Simulation summary

- TiIrSi (No. 62), isolated Y solute atom: r2SCAN Y solution enthalpy -1.20 eV, solution energy of Y at the solubility limit 0.77 eV, relaxation volume of the Y solute 9.6 Å³
- ScHf6N (No. 15), isolated Y solute atom: r2SCAN Y solution enthalpy 0.54 eV, solution energy of Y at the solubility limit 0.54 eV, relaxation volume of the Y solute 5.6 Å³